DFT results

amorphous (Ga2O3)0.148(La2O3)0.142(TeO2)0.71 / r2SCAN+rVV10 (remark: a learned potential made the glass; this method failed its lab check; its conductivities tend to be low) / AF thermal conductivity at 600 K: 0.580 W m-1 K-1